Q: What does rev-vdW-DF2 give for CaSe2O5 (calcium pyroselenite) (space group C2/c) (remark: doubtful: it includes the strain energy of another functional's geometry)?
A: The formation energy from the elements is -1.58 eV/atom.

Task: estimate the r²SCAN result for Cr2Ag2SbS6 (space group C2/m).
Answer: formation energy from the elements -0.60 eV/atom

Q: What does PBEsol+D3 give for SrMg2Sb2O8 (space group P-3) (remark: doubtful: it includes the strain energy of another functional's geometry)?
A: The formation energy from the elements is -2.02 eV/atom.

Q: What does optB88-vdW give for Ag2TeS2Se (space group Cmc2_1) (remark: doubtful: it includes the strain energy of another functional's geometry)?
A: The formation energy from the elements is 0.01 eV/atom.

Q: What does PBEsol give for SrCaSO (space group I4_1md)?
A: The formation energy from the elements is -2.41 eV/atom.

Q: What does r2SCAN+rVV10 give for MgZrAl (space group P-62m) (remark: doubtful: it includes the strain energy of another functional's geometry)?
A: The formation energy from the elements is -0.25 eV/atom.

Q: What does PBEsol+D3 give for barium magnesium bismuth fluoride (BaMgBiF) (space group P4/nmm) (remark: doubtful: it includes the strain energy of another functional's geometry)?
A: The formation energy from the elements is -2.02 eV/atom.

Q: What does r²SCAN give for hafnium zirconium titanium nitride (Hf2ZrTi3N6) (space group Cm)?
A: The formation energy from the elements is -1.90 eV/atom.